Calculated properties

At the HLE16 level, Al1 Ga4 N8 Sc1 Y2 (Amm2) (under uniaxial strain of -2% in the [001] direction) shows a median energy of the optical transitions of 6.589 eV. At the PBEsol level, Mg1 Se1 (I-43m) shows a median energy of the optical transitions of 6.111 eV. According to PBEsol, Mg1 O7 Si2 Sn1 (C2) has a median energy of the optical transitions of 10.84 eV. According to r2SCAN, As2 Cs1 Ge2 K1 (P3m1) has a median energy of the optical transitions of 3.549 eV. At the r2SCAN level, Zn3Al2S5Se (R3) (+2% biaxial strain in the (0001) plane) shows a median energy of the optical transitions of 6.834 eV, an energy relative to the unstrained cell of 4.973 meV/atom and a mean in-plane stress, positive in tension of 1.916 GPa. At the HSE06+BSE level, Ga1 Na1 Te2 (P-4m2) ((001) in-plane biaxial strain of +0.5%) shows a median energy of the optical transitions of 4.022 eV. According to r2SCAN, Au2AlGaSe4 (I-4) has a median energy of the optical transitions of 3.683 eV. According to TPSS, CsKCa2Sb2 (P4mm) (on the lattice of CsKCa2Bi2) has a median energy of the optical transitions of 3.369 eV. At the HSE06+BSE level, MgMoN2 (P63/mmc) (+3% shear strain between [11-20] and [0001]) shows a median energy of the optical transitions of 4.520 eV. At the r2SCAN level, Ag1 Al1 Ba1 F6 (P312) (under 6 GPa) shows a median energy of the optical transitions of 14.91 eV. According to BEEF-vdW, O5 Se1 Sn1 (C2/c) has a median energy of the optical transitions of 8.445 eV. At the r2SCAN level, Cs3 F6 Tl1 (I4/mmm) shows a median energy of the optical transitions of 13.39 eV.